First-principles data

Crystal & Space group & System & Method & Remark & Isotropic ⁴⁵Sc hyperfine coupling a [MHz] & Axial ⁴⁵Sc hyperfine coupling b (A∥ = a + 2b) [MHz] \\
\hline
monoclinic HfO$_2$ & P2$_1$/c, monoclinic & Y-Sc pair (Y$_\text{Hf}$–Sc$_\text{Hf}$), charge -1, spin 1/2, about C1 symmetry, nucleus: Sc with 7 O at 2.06 to 2.26 Å, part of the defect, 2.15 Å from the atom with the most spin & PBEsol on HSE06 geometries & transition-metal guests' couplings missed their lab check; this charge is never the stable one & -8.60 & 0.26 \\
GaN (gallium nitride) & - & Sc-B pair (Sc$_\text{Ga}$–B$_\text{Ga}$), charge +1, spin 1/2, about Cs symmetry, nucleus: Sc with 4 N at 2.05 to 2.16 Å, part of the defect, 3.17 Å from the atom with the most spin & PBEsol on HSE06 geometries & transition-metal guests' couplings missed their lab check & -0.74 & 0.24 \\
AlN (aluminum nitride) & - & Sc-Ge pair (Sc$_\text{Al}$–Ge$_\text{Al}$), charge 0, spin 1/2, about C1 symmetry, nucleus: Sc with 4 N at 2.05 to 2.10 Å, part of the defect, 2.86 Å from the atom with the most spin & HSE06 hybrid DFT & transition-metal guests' couplings missed their lab check; this charge is never the stable one & 25.0 & 22.0 \\